At the rev-vdW-DF2 level, detachment of the CH2CH2CHCHCH2CHCHCH ring from Cu(cyclo[CH2CH2CHCHCH2CHCHCH])* on Cu(111), with both the ring and Cu remaining adsorbed (remark: DFT didn't follow the whole path) shows a copper-carbon distance in the activated complex (bond being broken) of 2.46 Å, a transition-state imaginary-mode wavenumber with immobile slab atoms, sign dropped of 57 cm^-1, a Bader charge on the adsorbate in the transition state (net) of -0.23 e and a ZPE correction to Ea,fwd of -0.07 eV. At the rev-vdW-DF2 level, the reaction Cu(cyclo[CCH2CH2CHCHCH2CH2CH])* → Cu* + cyclo[CCH2CH2CHCHCH2CH2CH]* on Al-terminated θ-CuAl2(001) (remark: the saddle has no imaginary mode on a rigid slab; the surface itself rearranges) shows a copper-carbon distance in the activated complex (bond being broken) of 3.34 Å, a Bader charge on the adsorbate in the transition state (net) of -3.02 e and a ZPE correction to Ea,fwd of -0.01 eV.